Computed values

## TiNbCo2Cu (space group #26)
r²SCAN results
electronic density of states near the Fermi level (within about 0.4 eV): 0.777 states/eV per atom
Hill shear modulus: 68.14 GPa
Young's modulus (Voigt–Reuss–Hill average): 182.1 GPa
νH: 0.337
longitudinal sound velocity vl (polycrystalline): 5.891 km s⁻¹
S-wave velocity of the polycrystalline material: 2.924 km s⁻¹

## α-TiAu, Ag substituting for Au, 12.5% Ag-doped
HSE06 results
electronic density of states near the Fermi level (within about 0.4 eV): 0.389 states/eV per atom

## Hf2Si (space group #140), Pb substituting for Hf, 1 out of 16
rev-vdW-DF2 results
electronic density of states near the Fermi level (within about 0.4 eV): 0.495 states/eV per atom

## Sr2Pt4Zn3In (space group P-4m2), Tl substituting for In, 1 in 4
r2SCAN+D3(BJ)-ATM results
electronic density of states near the Fermi level (within about 0.4 eV): 0.338 states/eV per atom

## YbPdPb (space group #189), Zr substituting for Yb, 1 out of 9
GGA-PBEsol results
remark: doubtful: the average over energy may be far from the value at the Fermi level itself, and can even change the other way
electronic density of states near the Fermi level (within about 0.4 eV): 4.096 states/eV per atom

## SnGe4C (space group #8), In substituting for Ge (next to 1 C), 12.5% In-doped
OFR2 results
electronic density of states near the Fermi level (within about 0.4 eV): 0.179 states/eV per atom

## Sn5Te7 (space group #164)
LDA results
electronic density of states near the Fermi level (within about 0.4 eV): 0.522 states/eV per atom

## HfTa2Si2 (space group #127)
GGA-PBEsol results
electronic density of states near the Fermi level (within about 0.4 eV): 0.296 states/eV per atom

## CrNbCN (space group #160), Sn substituting for Nb, 1 out of 7
WC results
electronic density of states near the Fermi level (within about 0.4 eV): 0.387 states/eV per atom
electron spin polarization in an energy window around EF: 18.03 %
net spin magnetic moment per cell: 14.6 μB
maximum local spin moment: 2.398 μB

## CaPtAl4 (space group #11), In substituting for Al (4-fold site), 1 out of 16
r2SCAN+SOC results
electronic density of states near the Fermi level (within about 0.4 eV): 0.301 states/eV per atom

## TaNi2Te3, Pd substituting for Ni (9-fold site) in a sheet, 1 in 12
v2-sregTM results
electronic density of states near the Fermi level (within about 0.4 eV): 0.548 states/eV per atom

## La2YGaN (space group #123), neutral N monovacancy, calculated in a cell of 30 atoms
v2-sregTM results
electronic density of states near the Fermi level (within about 0.4 eV): 0.671 states/eV per atom

## Ba4Ir2O9 (space group #164)
GGA-PBEsol results
electronic density of states near the Fermi level (within about 0.4 eV): 0.488 states/eV per atom
electron spin polarization in an energy window around EF: -5.01 %
maximum local spin moment: 1.010 μB

## Sc4IrPd3 (space group #123), neutral Ir-on-Sc antisite defect (next to 4 Ir, 4 Pd and 6 Sc), calculated in a cell of 32 atoms
N12 results
electronic density of states near the Fermi level (within about 0.4 eV): 0.703 states/eV per atom

## Ba5SbP2 (space group #69), neutral Sb monovacancy, calculated in a cell of 32 atoms
HSEsol results
electronic density of states near the Fermi level (within about 0.4 eV): 0.466 states/eV per atom

## TaMoS4 (space group #187)
r2SCAN+rVV10 results
electronic density of states near the Fermi level (within about 0.4 eV): 0.334 states/eV per atom

## ordered CrSn1.5Si0.5 (space group #5)
r²SCAN results
remark: not the ground state; doubtful: it relaxed to a cell whose proportions differ from the given one's by over 8%
electronic density of states near the Fermi level (within about 0.4 eV): 0.568 states/eV per atom
electron spin polarization in an energy window around EF: 11.71 %
maximum local spin moment: 3.601 μB
energy of mixing ΔE_mix (reference states: CrSi2 and CrSn2, both in space group Fddd): 184.3 meV/atom

## Y2PdAu3Ga4 (space group #115), neutral Au-on-Y antisite defect, calculated in a cell of 30 atoms
GGA-PBEsol results
electronic density of states near the Fermi level (within about 0.4 eV): 0.435 states/eV per atom

## Co2AlSiGe2 (space group #115)
GGA-PBEsol results
electronic density of states near the Fermi level (within about 0.4 eV): 0.585 states/eV per atom
energy of mixing ΔE_mix (reference states: CoSiGe and CoAlGe, both in space group P4/nmm): -5.956 meV/atom

## TaTi2C2Si (space group P-3m1)
r2SCAN+SOC results
electronic density of states near the Fermi level (within about 0.4 eV): 0.264 states/eV per atom

## PbTe3 (space group #129), Se substituting for Te (next to 6 Te), 1 out of 24
GGA-PBEsol results
electronic density of states near the Fermi level (within about 0.4 eV): 0.437 states/eV per atom

## Pt2Al3 (space group #164), Pb substituting for Al (11-fold site), 1 out of 27
HSE06 results
electronic density of states near the Fermi level (within about 0.4 eV): 0.158 states/eV per atom

## Nb3MoS7Se (space group #160), neutral interstitial Se, calculated in a cell of 36 atoms
r2SCAN+rVV10 results
electronic density of states near the Fermi level (within about 0.4 eV): 0.544 states/eV per atom

## SrAg2GaGe (space group #107)
r²SCAN results
electronic density of states near the Fermi level (within about 0.4 eV): 0.380 states/eV per atom

## MgHfZn2 (space group Fm-3m), Ga substituting for Zn, 1 in 16
HSE06 results
electronic density of states near the Fermi level (within about 0.4 eV): 0.308 states/eV per atom

## Zn2Ge2TeSe (space group Pm)
HSE06 results
electronic density of states near the Fermi level (within about 0.4 eV): 0.308 states/eV per atom
energy of mixing ΔE_mix (reference states: ZnGeTe and ZnGeSe, both in space group P3m1): 4.644 meV/atom

## HfCoNi4 (space group F-43m)
HISS results
electronic density of states near the Fermi level (within about 0.4 eV): 0.345 states/eV per atom
electron spin polarization in an energy window around EF: -19.25 %
maximum local spin moment: 1.890 μB

## ordered HfSe1.5Te0.5 (space group #12), I substituting for Te, 1 out of 4
HSE06+D3(BJ) results
electronic density of states near the Fermi level (within about 0.4 eV): 0.200 states/eV per atom

## Zr2InSn (space group #123)
GGA-PBEsol results
electronic density of states near the Fermi level (within about 0.4 eV): 0.561 states/eV per atom

## VCrB2 (space group Amm2)
r2SCAN-L results
electronic density of states near the Fermi level (within about 0.4 eV): 0.539 states/eV per atom

## Pd2Si (space group P-62m), Re substituting for Si (site 2 of 2), 11.1% Re
r²SCAN results
electronic density of states near the Fermi level (within about 0.4 eV): 0.311 states/eV per atom

## TiPd5Sb (space group #123), Pb substituting for Sb, 1 out of 4
LDA results
electronic density of states near the Fermi level (within about 0.4 eV): 0.618 states/eV per atom